Simulation summary

Within r²SCAN+U shifted to the HSE06 gap, F4MnZn (Cc) is found to have a refractive index at long wavelengths of 1.53, an electronic permittivity of 2.35, a refractive index at 589 nm of 1.55, a birefringence at long wavelengths of 0.015, a birefringence at 589 nm of 0.016 and a Abbe number of 72.
Within r²SCAN shifted to the HSE06 gap, AgCl6Ru (R-3) is found to have a refractive index at long wavelengths of 3.21, an electronic permittivity of 10.3, a refractive index at 589 nm of 2.07, a birefringence at long wavelengths of 0.268, a birefringence at 589 nm of 0.499 and an onset of direct absorption at 1 per μm of 1.06 eV.
H4Pu2Se (R-3m) was studied in r²SCAN shifted to the HSE06 gap, where its refractive index at long wavelengths equals 2.62, its electronic permittivity equals 6.87, its refractive index at 589 nm equals 2.87, its birefringence at long wavelengths equals 0.058, its birefringence at 589 nm equals 0.167 and its onset of direct absorption at 1 per μm equals 2.56 eV.
Within r²SCAN+rVV10 shifted to the HSE06 gap, C16H12N8Zn (C2/c) is found to have a refractive index at long wavelengths of 1.72, an electronic permittivity of 2.97, a refractive index at 589 nm of 1.76, a birefringence at long wavelengths of 0.137, a birefringence at 589 nm of 0.146 and a Abbe number of 30.
BrFHg3 (Imm2) was studied in r²SCAN+rVV10 shifted to the HSE06 gap, where its refractive index at long wavelengths equals 2.64, its electronic permittivity equals 6.99, its refractive index at 589 nm equals 2.86, its birefringence at long wavelengths equals 1.138, its birefringence at 589 nm equals 1.289 and its onset of direct absorption at 1 per μm equals 1.54 eV.
Within r²SCAN+rVV10 shifted to the HSE06 gap, SbPS4 (P-1) is found to have a refractive index at long wavelengths of 2.52, an electronic permittivity of 6.37, a refractive index at 589 nm of 2.72, a birefringence at long wavelengths of 0.185, a birefringence at 589 nm of 0.250 and an onset of direct absorption at 1 per μm of 2.88 eV.
As5Ca8I (I-4) was studied in r²SCAN+rVV10 shifted to the HSE06 gap, where its refractive index at long wavelengths equals 2.80, its electronic permittivity equals 7.84, its refractive index at 589 nm equals 3.27, its birefringence at long wavelengths equals 0.019, its birefringence at 589 nm equals 0.039 and its onset of direct absorption at 1 per μm equals 2.43 eV.
TlHg2MoF6 (Immm) was studied in r²SCAN+U shifted to the HSE06 gap, where its refractive index at long wavelengths equals 2.00, its electronic permittivity equals 4.01, its refractive index at 589 nm equals 1.97, its birefringence at long wavelengths equals 0.257, its birefringence at 589 nm equals 0.106 and its onset of direct absorption at 1 per μm equals 1.74 eV.
Within r²SCAN+U shifted to the HSE06 gap, Li2CuFeO4 (P2/m) is found to have a refractive index at long wavelengths of 2.38, an electronic permittivity of 5.65, a refractive index at 589 nm of 2.75, a birefringence at long wavelengths of 0.225, a birefringence at 589 nm of 0.376 and an onset of direct absorption at 1 per μm of 2.13 eV.
C10H5ClF2N2OS (P-1) was studied in r²SCAN+rVV10 shifted to the HSE06 gap, where its refractive index at long wavelengths equals 1.84, its electronic permittivity equals 3.40, its refractive index at 589 nm equals 1.91, its birefringence at long wavelengths equals 0.520, its birefringence at 589 nm equals 0.613 and its Abbe number equals 16.
Rb2BO2(OH) (Pnma) was studied in r²SCAN shifted to the HSE06 gap, where its refractive index at long wavelengths equals 1.55, its electronic permittivity equals 2.39, its refractive index at 589 nm equals 1.56, its birefringence at long wavelengths equals 0.047, its birefringence at 589 nm equals 0.049 and its Abbe number equals 63.
Ba3BiCl3O3 (Pnma) was studied in r²SCAN+rVV10 shifted to the HSE06 gap, where its refractive index at long wavelengths equals 1.84, its electronic permittivity equals 3.40, its refractive index at 589 nm equals 1.88, its birefringence at long wavelengths equals 0.023, its birefringence at 589 nm equals 0.025 and its Abbe number equals 34.
Within r²SCAN shifted to the HSE06 gap, B2K3O6Y (P-3m1) is found to have a refractive index at long wavelengths of 1.61, an electronic permittivity of 2.60, a refractive index at 589 nm of 1.63, a birefringence at long wavelengths of 0.037, a birefringence at 589 nm of 0.039 and a Abbe number of 58.
BaMn2O14Si4Sr2 (C2) was studied in r²SCAN+U shifted to the HSE06 gap, where its refractive index at long wavelengths equals 1.76, its electronic permittivity equals 3.09, its refractive index at 589 nm equals 1.78, its birefringence at long wavelengths equals 0.066, its birefringence at 589 nm equals 0.078 and its Abbe number equals 38. In the lab, it shows a refractive index of 1.792 (taikanite, at 589 nm, middle principal value).
Within r²SCAN+U shifted to the HSE06 gap, CoO8S2Tl (C2/m) is found to have a refractive index at long wavelengths of 1.91, an electronic permittivity of 3.67, a refractive index at 589 nm of 2.15, a birefringence at long wavelengths of 0.082, a birefringence at 589 nm of 0.145 and an onset of direct absorption at 1 per μm of 2.36 eV.
Within r²SCAN shifted to the HSE06 gap, CaMg3O10Si3 (P-1) is found to have a refractive index at long wavelengths of 1.66, an electronic permittivity of 2.76, a refractive index at 589 nm of 1.67, a birefringence at long wavelengths of 0.013, a birefringence at 589 nm of 0.014 and a Abbe number of 70.